DFT results

Compound  Symmetry  Method  Formation enthalpy [eV per atom]
orthorhombic intermetallic Ca2Pt3Al9  Cmcm  DFT (r2SCAN)  -0.87
monoclinic C10H14Cu2I2N4Se2  P2_1/c  r2SCAN+rVV10  -0.07
orthorhombic Cu3 Sb1 Te4  Pmn2_1  r2SCAN+rVV10  -0.05
C17H7BrMnNO4  P-1  r2SCAN+rVV10  -0.18